Computed values

We ran DFT-PBEsol on hexagonal Ti3Ni3GeSi2 (space group P-62m) (remark: doubtful) and found that its ρab (phonon-limited, 300 K) is 196.9 μΩ·cm, its phonon-limited electrical resistivity ρc at 300 K is 86.79 μΩ·cm, its λep is 0.296 and its 300 K electron mean free path is 2.215 nm.
We ran DFT (r2SCAN) on tetragonal Y4RuCu3 (space group P4/mmm) and found that its ρab (phonon-limited, 300 K) is 21.99 μΩ·cm, its phonon-limited electrical resistivity ρc at 300 K is 25.12 μΩ·cm, its λep is 0.384 and its 300 K electron mean free path is 6.115 nm.
Measurements on unstrained TiN (Fm-3m) find a resistivity of 25 μΩ cm (bulk) and a resistivity of 22 μΩ cm (298 K). We ran DFT-PBEsol on rock-salt TiN (space group Fm-3m) (-1.2% biaxial strain in the (111) plane) and found that its ρab (phonon-limited, 300 K) is 12.87 μΩ·cm, its phonon-limited electrical resistivity ρc at 300 K is 13.53 μΩ·cm, its λep is 0.648 and its 300 K electron mean free path is 4.666 nm.
When hexagonal Ti2NbC2Si (space group P6_3mc) is calculated with DFT (r2SCAN), the ρab (phonon-limited, 300 K) is 15.13 μΩ·cm, the phonon-limited electrical resistivity ρc at 300 K is 29.79 μΩ·cm, the λep is 0.299 and the 300 K electron mean free path is 10.23 nm.